Compound  System  Method  Remark  Zn 2p3/2 CLS relative to the substrate component [eV]
clean wz-ZnO(10$\bar{1}$0) surface  surface Zn atom (bonded to 3 O, and to Cl of the adsorbate; 0.2 Å below the adsorbate-free surface's top heavy atom) beside the adsorbed product of the step Si2Cl6 → SiCl3* + SiCl3* (SiCl3 = trichlorosilyl), coverage = 0.75/nm2  PBEsol ΔSCF on r2SCAN+rVV10 geometries  its lab check passed, but had no case like this; the product may have lower forms  0.78